{"compound": "Cd3Te2Se", "space_group": "Cc", "method": "r2SCAN+rVV10", "C46 [GPa]": -5.8}